L12 Fe$_{3}$Ge, (111) face, 10.5 Å film / DFT-r2SCAN / density of states within about 0.2 eV of the Fermi level: 0.718 states/eV per atom / spin polarisation near the Fermi level: -26.27 % / largest spin moment on one atom: 2.811 μB
E-phase NiTiSi, (001) face, 7.0 Å film / DFT-r2SCAN / density of states within about 0.2 eV of the Fermi level: 0.936 states/eV per atom
Hf$_{2}$P$_{3}$I$_{3}$ (Pm) / PBE+D3(BJ) / density of states within about 0.2 eV of the Fermi level: 0.197 states/eV per atom
CoSi2, (110) film, about 9 Å thick, with Ti for the outermost Si / DFT-PBEsol / density of states within about 0.2 eV of the Fermi level: 0.637 states/eV per atom / spin polarisation near the Fermi level: 1.07 % / largest spin moment on one atom: 0.058 μB
ε-FeSi-type NiSi, (001) face, 8.9 Å film / DFT-PBEsol / density of states within about 0.2 eV of the Fermi level: 0.310 states/eV per atom
MnFePtNi intermetallic (R3m) / DFT-r2SCAN (remark: not the ground state) / density of states within about 0.2 eV of the Fermi level: 0.559 states/eV per atom / mean Fermi velocity: 4.614 10⁵ m/s / spin polarisation near the Fermi level: -42.07 % / largest spin moment on one atom: 3.557 μB
vanadium manganese phosphide VMnP (P4/nmm), (100) face, 8.7 Å film / revPBE (remark: doubtful) / density of states within about 0.2 eV of the Fermi level: 0.834 states/eV per atom / spin polarisation near the Fermi level: -9.47 % / largest spin moment on one atom: 3.202 μB
SnTaS$_{3}$Se (Pm), atomically thin sheet, 2 layers / PBE+D3(BJ) / density of states within about 0.2 eV of the Fermi level: 0.389 states/eV per atom
Ni$_{3}$Al$_{4}$ intermetallic (C2/m), (001) face, 12.4 Å film / DFT-PBEsol / density of states within about 0.2 eV of the Fermi level: 0.529 states/eV per atom
barium copper oxide Ba$_{2}$CuO$_{3}$, slab cut parallel to the (001) plane, about 13 Å thick (on the ordered crystal's own axes), with Ca for the outermost Ba / DFT-PBEsol (remark: doubtful) / density of states within about 0.2 eV of the Fermi level: 0.111 states/eV per atom
yttrium scandium silicide Y$_{2}$Sc$_{2}$Si$_{3}$ (P-6m2), (11-20) face, 11.8 Å film / DFT-r2SCAN / density of states within about 0.2 eV of the Fermi level: 0.564 states/eV per atom
Cu$_{3}$Al intermetallic (P2$_{1}$/m), (010) face, 5.4 Å film / DFT-r2SCAN (remark: doubtful) / density of states within about 0.2 eV of the Fermi level: 0.299 states/eV per atom
theta-TaN (P-6m2), (11-20) face, 10.2 Å film / DFT-PBEsol / density of states within about 0.2 eV of the Fermi level: 0.422 states/eV per atom
TiMoCo intermetallic (Ima2), (010) face, 8.8 Å film / DFT-r2SCAN / density of states within about 0.2 eV of the Fermi level: 1.143 states/eV per atom
indium arsenide InAs, slab cut parallel to the (001) plane, about 14 Å thick, with Bi for the outermost As / MS2 (remark: doubtful) / density of states within about 0.2 eV of the Fermi level: 0.455 states/eV per atom
molybdenum rhenium sulfide MoReS$_{4}$ (Pm), atomically thin sheet, 1 layer / DFT (LDA) / density of states within about 0.2 eV of the Fermi level: 0.507 states/eV per atom
tetragonal CsO2 (I4/mmm), (001) surface, 14.3 Å film / DFT-PBEsol / density of states within about 0.2 eV of the Fermi level: 2.172 states/eV per atom
α-SnO (P4/nmm) / LDA (VWN) / density of states within about 0.2 eV of the Fermi level: 0.051 states/eV per atom
MnP-type VAs (Pnma) / DFT-PBE / density of states within about 0.2 eV of the Fermi level: 0.610 states/eV per atom
NbS2 (P63/mmc), sheet, 2 layers / PBE+D3(BJ) / density of states within about 0.2 eV of the Fermi level: 0.830 states/eV per atom
Ti2O3 (R-3c), (0001) surface, 11.5 Å film / DFT (LDA) / density of states within about 0.2 eV of the Fermi level: 0.846 states/eV per atom
Hf$_{2}$CN (P-3m1), (10-10) face, 10.9 Å film / DFT (LDA) / density of states within about 0.2 eV of the Fermi level: 0.489 states/eV per atom
ε-TiO, (10-10) face, 15.6 Å film / DFT-PBE / density of states within about 0.2 eV of the Fermi level: 0.414 states/eV per atom
Sc$_{2}$Nb$_{2}$AuAg intermetallic (Cm), (010) face, 7.6 Å film / DFT-PBE / density of states within about 0.2 eV of the Fermi level: 0.944 states/eV per atom